Calculated properties

| compound | space group | case | method | mean density of states in a window of roughly ±0.4 eV centred on EF [states/eV per atom] |
|---|---|---|---|---|
| Sc4Ir3 intermetallic | R-3m | La_{Sc} (7-fold site), substituted fraction x = 1/16 | r2SCAN+SOC | 0.464 |